At the SevenNet-l3i5 (machine-learned potential) level, MgZnO2 in P3m1 (+1.5% biaxial strain in the (0001) plane) shows a cell volume per atom of 12.5 Å³ per atom.